DFT results

compound & space group & method & result \\
\hline
In2AlN3 & Cmc21 & an optimally tuned hybrid with spin-orbit coupling & computed band gap 2.18 eV \\
ZnInGaTe4 & I-4 & r²SCAN & net spin moment 0.00 Bohr magnetons per atom \\
Zn4TeSe2S & #121 & r²SCAN & ΔEf -0.79 eV/atom \\
K3Ca(HPO4)(PO4) & #8 & HSE06+D3 & ΔEf -2.54 eV/atom \\